β-Si3N4(0001) with 6.0 × 10¹⁴ NH2/cm² and 6.0 × 10¹⁴ NH/cm², etch step (*N)2(*NH)Si(OH) + H2O(g) → (*N)2Si(OH)2···*NH2 (H2O adding across the Si-N back bond (to *NH)), 1.50 nm² supercell by r2SCAN+rVV10 (remark: this method missed its lab check on barriers) → forward barrier from the adsorbed state 1.99 eV, E(TS) − E(separated reactants) 1.43 eV, reverse barrier height 0.47 eV
α-cristobalite SiO2(101) terminated by 4.9 non-geminal single silanol groups per nm², reaction O-TaCl4* + SiH4 → O-TaHCl3* + SiH3Cl (ligand swap with a co-reactant; following O-H* + TaCl5 → O-TaCl4* + HCl; the grafted Ta is bonded to one O and one OH of the surface), surface cell area 1.63 nm² by rev-vdW-DF2//r2SCAN+rVV10 (remark: not checked against measurements) → E_a (relative to the adsorbed state) 0.99 eV, apparent activation energy (TS relative to the separated reactants) 0.73 eV, reverse activation barrier measured from the adsorbed final state 0.45 eV, energetic span of the reaction path, desorption included (largest rise from any state to a later one) 0.99 eV
bare Si(100), with buckled dimers (p(2×2)), reaction ZrCl4 → ZrCl3* + Cl* (dissociative adsorption), 1.18 nm² surface cell by r2SCAN+rVV10 (remark: this method missed its lab check on barriers; a higher saddle may lie on the way; the saddle covers only a later part of the step) → forward barrier from the adsorbed state 0.10 eV, ΔE‡ relative to separated reactants -1.67 eV, activation barrier for the reverse reaction 0.04 eV, largest energy rise from any state to any later state along the reaction coordinate 0.10 eV
dimerized Si0.5Ge0.5(100)-(2×1) with all dimer atoms singly capped by hydrogen, etch step (*Ge)(*GeH)(*Si)Si(OH) + H2O(g) + H2O(g) → (*Ge)(*GeH)Si(OH)2 + *SiH + H2O(g) (H2O breaking the Si-Si back bond, with a second H2O as the proton's relay), reacting Si initially bonded to O (1.66 Å), Si (2.36 Å), Ge (2.41 Å) and Ge (2.47 Å), breaking the 2.36 Å bond, cell area 1.22 nm² by rev-vdW-DF2//r2SCAN+rVV10 (remark: r2SCAN+rVV10 missed its lab check on barriers; one random arrangement of the alloy) → forward barrier from the adsorbed state 1.47 eV, E(TS) − E(separated reactants) 0.57 eV, E(TS) − E(adsorbed products) 1.36 eV
amorphous Al2O3 surface bearing 7.2 OH groups per nm², reaction Si2H6 → SiH2(SiH3)* + H*, 1.11 nm² surface unit cell by optB88-vdW//r2SCAN+rVV10 (remark: r2SCAN+rVV10 missed its lab check on barriers; a lower path may exist; includes a surface proton's move; one patch of a glass that a learned potential made; the saddle may be that of another motion; the slab has a lower form) → activation energy E_a referenced to the adsorbed state 1.52 eV
amorphous HfO2 with 6.7 OH groups per square nanometer, reaction O-H* + AlEt3 → O-AlEt2* + C2H6 (first ligand exchange), surface cell area 1.19 nm² by RPBE//r2SCAN+rVV10 (remark: r2SCAN+rVV10 missed its lab check on barriers; one patch of a glass that a learned potential made) → E_a (relative to the adsorbed state) 0.20 eV, apparent activation energy (TS relative to the separated reactants) -0.06 eV, reverse activation barrier measured from the adsorbed final state 1.95 eV